Simulation summary

Formula & Symmetry & Theory & Redness minus yellowness (a* − b*) \\
\hline
tetragonal SrCu$_{2}$Ge$_{2}$ & I4/mmm & r2SCAN+rVV10 & 3.0 \\
tetragonal OsIr$_{2}$Al$_{2}$Ge$_{5}$ & I4/mmm & r2SCAN & 6.0 \\